Calculated properties

C$_{12}$H$_{15}$NO (space group P2$_1$, monoclinic) by r2SCAN+rVV10 => bulk modulus K 12 GPa
V$_2$MoB$_2$ (space group P4/mbm, tetragonal) by r2SCAN => bulk modulus K 283 GPa
Chevrel-type CdMo$_6$S$_8$ by r2SCAN => bulk modulus K 70 GPa
MnPd$_8$Pt$_2$ (space group C2/m, monoclinic) by r2SCAN => bulk modulus K 190 GPa